Calculated properties

rev-vdW-DF2 predicts that the surface reaction CH₂C(C)CH₂_ads → CH₂CC_ads + CH₂_ads over Ru(101̄1) (remark: not checked against measurements) has an energy of reaction with all species adsorbed separately of -0.06 eV. optB88-vdW//rev-vdW-DF2 gives BN(CH₃)₂* → N(CH₃)₂* + B* on Mo(111) (remark: not checked against measurements) an energy of reaction with all species adsorbed separately of 0.26 eV.